copper scandium hafnium selenide (CuScHfSe4) in Imma, no. 74, fluorine-on-selenium substitution, Wyckoff site 8i, x = 0.24, y = 0.25, z = 0.01 by r2SCAN with HSE06 band edges (remark: further charges may be stable) → (1+/0) charge transition level above the VBM 0.58 eV, (1+/0) charge transition level below the CBM 0.01 eV
C2H3ClCuN in Pnma, no. 62, hydrogen vacancy, on the 4c site with fractional coordinates (0.2, 0.25, 0.43) by DD-RSH-CAM (remark: The perfect crystal gains by a distortion that a defect or a carrier set off in another calculation, so it is probably unstable at 0 K, and these numbers are for the undistorted form) → (0/1-) charge transition level above the VBM 3.90 eV, (0/1-) charge transition level below the CBM 2.70 eV
geikielite (MgTiO3) in R-3, no. 148, nickel-on-magnesium substitution by r2SCAN with HSE06 band edges (remark: further charges may be stable) → (4+/2+) charge transition level above the VBM 0.34 eV, (4+/2+) charge transition level below the CBM 4.97 eV, (2+/1+) charge transition level above the VBM 1.57 eV, (2+/1+) charge transition level below the CBM 3.74 eV, (1+/0) charge transition level above the VBM 1.65 eV, (1+/0) charge transition level below the CBM 3.66 eV
indium aluminum oxide (InAlO3) in P6_3/mmc, no. 194, silicon-on-aluminum substitution by r2SCAN with HSE06 band edges → (1+/0) charge transition level above the VBM 4.01 eV, (1+/0) charge transition level below the CBM 0.04 eV
Rb2In2(Te4O10)(TeO3)2 in P-1, N on O's site, site 2i at 0.23 0.57 0.73 by DD-RSH-CAM → (3+/2+) charge transition level above the VBM 1.64 eV, (3+/2+) charge transition level below the CBM 4.09 eV, (0/1-) charge transition level above the VBM 2.43 eV, (0/1-) charge transition level below the CBM 3.31 eV
HfZrO4 in Pc, Si on Hf's site next to a vacancy of Hf, an ordered alloy by PBE0 (remark: the host may rearrange around Si_Hf–v_Hf(0); the host may rearrange around Si_Hf–v_Hf(-1)) → (0/1-) charge transition level above the VBM 2.15 eV
In2TeSe4 in I4/m, no. 87, indium vacancy by r2SCAN+rVV10 with HSE06 band edges → (1+/0) charge transition level above the VBM 0.16 eV, (1+/0) charge transition level below the CBM 1.89 eV, (0/1-) charge transition level above the VBM 0.43 eV, (0/1-) charge transition level below the CBM 1.62 eV
strontium calcium oxide (SrCa5O6) in C2/m, no. 12, chlorine-on-oxygen substitution, Wyckoff 8j, x = 0.24, y = 0.33, z = 0.75 by r2SCAN with HSE06 band edges → (1+/0) charge transition level above the VBM 5.16 eV, (1+/0) charge transition level below the CBM 0.03 eV